Computed values

The reaction Zn-O + CH3OH → Zn-OCH3 + H-O of one molecule with one Zn-O bond in amorphous Zn2SiO4 (at one 2.05 Å bond picked for a low transition state and for a low product, with the attacked Zn bonded to 4 O, and the leaving O to 1 Si and 2 Zn at angles of 121° and 122° to the bond, with the molecule beside it, before it reacts) was studied in r2SCAN+rVV10 (remark: a learned potential made the glass; other bonds change too), where its leaving-group distance d(Zn–O_lg) at the attacked Zn equals 1.97 angstrom, its separation between the Zn under attack and the incoming molecule's O equals 2.26 angstrom, its distance between the O of the molecule and the transferred H equals 0.98 angstrom and its interatomic distance between the departing O and the migrating H equals 3.14 angstrom. Within DD-PBE0 on HSE06 geometries, Hf on La's site next to Y on La's site in hexagonal La2O3 in P-3m1 (charge 0, spin 1/2, about C1 symmetry, nucleus: Y with 5 O at 2.22 to 2.43 Å, part of the defect, 3.58 Å from the atom with the most spin) is found to have a ∫(ρ↑ − ρ↓) dV over the atom's Voronoi cell of 0.066 electrons. Within HSE06, a Si dangling bond (backed by three Si, a centre of the Pb family) near the interface of SiO2 on Si(001) (model 3) (0.9 Å into the Si from interface 1, total charge 0, reaction: Si-H + H′2 → Si-H′ + HH′) (remark: one path at one site in one model; this method missed its lab check) is found to have an initial-state energy relative to the isolated neutral passivated site and gas-phase H₂ of 0.14 eV, a saddle-point energy measured from the neutral passivated site and a gas-phase H₂ molecule at infinite separation of 2.74 eV and an energy of the final configuration relative to an isolated uncharged passivated centre and one H₂ molecule in vacuum of 0.28 eV. Within r2SCAN+rVV10, wurtzite-structure AlN containing 16.7 at.% magnesium and 16.7 at.% zirconium relative to total cations ((0001) epitaxial film, -3% biaxial strain, alloy modeled by one Al₃₂Mg₈Zr₈N₄₈ SQS, polarization reversal of 48 formula units along the lowest path found without constraints) (remark: not checked against measurements) is found to have a switching barrier Eb of 67.4 meV per formula unit. Within HSE06, O-site N with added H close to the a-Al₂O₃/a-In₃GaZn₂O₈ interface (0.1 angstroms inside the In₃GaZn₂O₈ (amorphous) from interface 1) (remark: one site in one model) is found to have a net spin magnetic moment in charge state +1 of 1 Bohr magnetons and a Hirshfeld spin moment of the N atom carrying the most spin, charge state +1 of 0.76 Bohr magnetons. Ba₃Ti₂O₇ (Ruddlesden-Popper) (-2% biaxially strained (001) film, I4/mmm structure, axes as in the high-symmetry RP parent cell, a ≤ b) was studied in LDA (remark: the same calculation in r2SCAN+rVV10 missed its lab check; r2SCAN+rVV10 missed a lab check of how strain shifts anatase's soft mode), where its ratio of the soft-mode dielectric strength to the ionic permittivity along a equals 0.97 and its soft-mode fraction of the ionic dielectric tensor component ε_ion,bb equals 0.97. Within ωB97M-V/SMD//B3LYP-D4, SiGe etching by aqueous HF₂⁻ plus NH₄⁺ (cluster GeH₃-SiH₃, Ge-Si bond broken) (3 additional explicit water molecules, 1 M preassociated etchant, direct pathway without adduct formation) (remark: this method missed its lab check; the change with temperature is unreliable; ωB97M-V's barriers for Ge and SiGe are far above those from measured etch rates) is found to have a maximum Gibbs energy rise from the reactants or any minimum to a later transition state at 80 °C of 169.5 kJ mol⁻¹ and a log10 of the per-bond transition state theory rate in s⁻¹ at 80 °C with 1 M preformed etchant complex of -12.2. Interstitial Mn in ZnInGaO4 in R3m was studied in HSE06 (remark: a lower state may be missing; less sure for a partly filled d or f shell; a charge may not be stable; the host's gap may be too narrow; the guest may have taken a host atom's site; this method missed its lab check), where its (4+/3+) thermodynamic transition level above the valence band edge equals 0.00 eV and its (4+/3+) thermodynamic transition level below the conduction band edge equals 3.05 eV. The complex formed by a Ta substitutional on Hf and a La substitutional on Zr in ordered Hf₀.₅Zr₀.₅O₂ in Pc (polar orthorhombic phase, Hf and Zr in alternate (001) planes, charge +1, spin 1/2, about C1 symmetry, nucleus: O with 2 Zr at 2.03 to 2.18 Å and 1 Hf at 2.13 Å, 4.56 Å from the atom with the most spin) was studied in DD-PBE0 on HSE06 geometries (remark: a lower, rearranged state exists), where its Fermi contact hyperfine coupling a_iso of ¹⁷O equals -2.38 MHz, its anisotropic ¹⁷O hyperfine coupling constant b (A∥ = a + 2b) equals -3.30 MHz, its e²qQ/h for ¹⁷O equals 1.33 MHz and its ∫(ρ↑ − ρ↓) dV over the atom's Voronoi cell equals 0.018 electrons. The complex formed by a Zn substitutional on In and a Ti substitutional on In in bixbyite In₂O₃ in Ia3̄ (charge +1, spin 1/2, on the In site with 6 O at a mean 2.19 Å and the In site with 6 O at a mean 2.19 Å, about C1 symmetry, nucleus: In with 6 O at 2.15 to 2.26 Å, 2.26 Å from the atom with the most spin) was studied in DD-PBE0 on HSE06 geometries (remark: a lower, rearranged state exists; the isotropic part lacks core polarization), where its A_iso(¹¹⁵In) equals -57.8 MHz and its anisotropic ¹¹⁵In hyperfine interaction constant b (A∥ = a + 2b) equals -1.87 MHz. Within r2SCAN+rVV10//rev-vdW-DF2, the splitting of surface-bound MoO₂I into surface-bound MoO₂ and one iodine adatom on the molybdenum/silicon-terminated (110) face of tetragonal MoSi₂ (remark: the same calculation in rev-vdW-DF2 missed its lab check; the saddle has no imaginary mode on a rigid slab) is found to have an intrinsic activation energy of the surface step, from the adsorbed reactant of 0.43 eV. Within r2SCAN, interstitial H paired with Ti substituting for Ir in Ir in Fm3̄m (cell with 108 lattice sites, defect–defect distance 3.37 Å, 3 bridging host atoms, H 6-fold coordinated to Ir) is found to have an excess relaxation volume of the pair over the two separated defects combined of 0.0 Å3, a largest shift in position of any host atom of 0.05 angstrom, a QTAIM atomic charge q(Ti) of 1.58 e, a closest Ti-Ir contact of 2.70 angstrom, a displacement of Ti from the ideal lattice site of 0.01 angstrom and a QTAIM atomic charge q(H) of 0.01 e. Within PBEsol, the band of the Hf-O stretch of O bonded to Hf and O (mixed with the bend of OH bonded to Hf and Si; 2 modes per cell) at the reacting site after the step O-HfCl3* + H2O2 → O-HfCl2(OOH)* + HCl (earlier: HfCl4 binds at O-H and loses Cl as HCl) on OH-terminated α-cristobalite SiO₂(101) with 4.9 single Si-OH groups per nm² (cell covering 1.6 square nanometres) (remark: the product may have lower forms) is found to have an average length of the stretching bonds of 2.054 angstrom. A Zn atom (bonded to 4 O; 3.75 Å from the defect) at interstitial H (charge -1; as H on metal; nearest metals Zn at 1.8 Å, In at 1.9 Å, In at 2.9 Å, In at 3.3 Å and In at 3.4 Å) in amorphous In-Ga-Zn oxide (In:Ga:Zn = 10:1:1) was studied in r2SCAN (remark: not checked against measurements; a learned potential made the glass; the structure isn't a minimum in HSE06; usually not the lowest form at this charge; without the cell's charged background, about 0.2 eV higher per unit of positive charge; with the core hole its sign may differ), where its initial-state Zn 1s core-level binding energy shift relative to the Zn average in the defect-free film equals -0.21 eV and its ΔEB(Zn 1s, initial state) with respect to the same site in the defect-free cell equals -0.21 eV. Within HSE06, the complex formed by a substitutional Sb dopant and a substitutional C dopant in Si (M_tot = 0 μ_B at q = +1, M_tot = 1 μ_B at q = 0) (remark: the pair isn't bound at some charges; from an extrapolated curve; such barriers missed their lab check, and real ones can be far lower) is found to have a classical electron trapping barrier from configuration-coordinate potential energy curves, defect charge +1 before capture of 0.02 eV and a classical hole trapping barrier from configuration-coordinate potential energy curves, defect charge 0 before capture of 0.10 eV. F₂ on hydroxyl-covered β-Ga₂O₃(010), terminal OH density 5.8 nm⁻², bridging OH density 5.8 nm⁻² (non-dissociative adsorption, θ = 0.73 nm⁻²) was studied in ωB97M-V//r2SCAN+rVV10 (remark: not checked against measurements; partly dissociated, with a bond stretched by over 18%; at best metastable, as a reacted form is lower in r2SCAN+rVV10), where its E_ads (negative for stable adsorption) equals 0.41 eV.